compound & symmetry & case & observed & method & remark & surface energy [J/m²] \\
\hline
InAl3Sb4 & I-42m & (103) surface & - & r2SCAN+rVV10 & - & 0.8 \\
(102) Al$_{2}$PtRuLa$_{2}$ surface & Pmc2$_{1}$ & - & - & r²SCAN & - & 1.1 \\
(211) BeNiW surface & Imma & nonmagnetic calculation & - & r²SCAN & - & 3.1 \\
LaNi2Zn3 & P6/mmm & (10-10) surface, no spin & - & r²SCAN & - & 1.2 \\
(210) MoV surface & Pm$\bar{3}$m & - & - & r²SCAN & - & 3.2 \\
(013) CoTaSi surface & Pnma & nonmagnetic calculation & - & GGA-PBEsol & - & 3.0 \\
(210) AlY$_{3}$N surface & Pm$\bar{3}$m & - & - & r²SCAN & - & 1.5 \\
(14$\bar{1}$) Sc$_{5}$AsS$_{6}$ surface & P$\bar{1}$ & - & - & r²SCAN & - & 0.6 \\
Mg3In4Ga & I4/mmm & (112) surface & - & r²SCAN & - & 0.5 \\
(10$\bar{1}$3) ScLuAs$_{2}$ surface & P6$_{3}$mc & - & - & r²SCAN & - & 1.2 \\
In (indium) & I4/mmm & (100) surface & In (I4/mmm): mean surface energy = 0.63 J/m² (generally measured just below melting point) & r²SCAN & - & 0.4 \\
YCu3Al4O12 & Im-3 & (310) surface & - & r²SCAN & may be polar & 2.0 \\
MgNiGa2 & Cmcm & (170) surface, no spin & - & r2SCAN+rVV10 & - & 1.3 \\
PdS2 & C2/c & (100) surface & - & r2SCAN+rVV10 & - & 0.8 \\
(01$\bar{1}$2) hexagonal lanthanum oxide surface & - & - & - & r2SCAN+rVV10 & - & 1.1 \\
(102) ordered KTa$_{0.5}$Nb$_{0.5}$O$_{3}$ surface & P4mm & - & - & r²SCAN & - & 1.1 \\
SrPoO3 & Pna21 & (100) surface & - & r²SCAN & - & 0.7 \\
(110) NbKTeO$_{6}$ surface & P4$_{1}$ & - & - & r²SCAN & - & 1.2 \\
Mg3In28CrN32 & P3m1 & (21-30) surface, no spin & - & r²SCAN & - & 1.5 \\
(010) Bi$_{4}$Ba$_{11}$Te$_{5}$ surface & Cc & - & - & r2SCAN+rVV10 & - & 0.6 \\
(001) InCdCsS$_{3}$ surface & C2/c & - & - & r2SCAN+rVV10 & - & 0.3 \\
(11$\bar{2}$0) Ta$_{4}$Ag$_{2}$O$_{11}$ surface & R$\bar{3}$c & - & - & r2SCAN+rVV10 & - & 1.3 \\
SrLa7Al8O24 & Pm-3m & (11-20) surface & - & r²SCAN & - & 1.6 \\
(120) ordered In$_{0.2}$Al$_{0.8}$N surface & I$\bar{4}$ & - & - & r²SCAN & - & 2.3 \\
(211) Ga$_{3}$IrBa surface & Imma & - & - & r²SCAN & - & 0.9 \\
ScNi3 & Cmcm & (110) surface & - & r²SCAN & - & 2.0 \\
(131) Ca$_{4}$SiS$_{2}$ surface & Cmcm & - & - & r²SCAN & - & 0.7 \\
(01$\bar{1}$5) WTiC$_{2}$ surface & R3m & - & - & r²SCAN & - & 3.0 \\
(001) AuAgPt$_{4}$ surface & C2/m & - & - & r²SCAN & - & 0.9 \\
(20$\bar{1}$) cuspidine-type Ga$_{2}$La$_{4}$O$_{9}$ surface & - & - & - & r²SCAN & - & 1.0 \\
CaInPTe & P63mc & (21-30) surface & - & r2SCAN+rVV10 & - & 0.5 \\
(4$\bar{3}$$\bar{1}$1) Bi$_{3}$CaBa$_{6}$KTe$_{3}$ surface & R3 & - & - & r2SCAN+rVV10 & - & 0.6 \\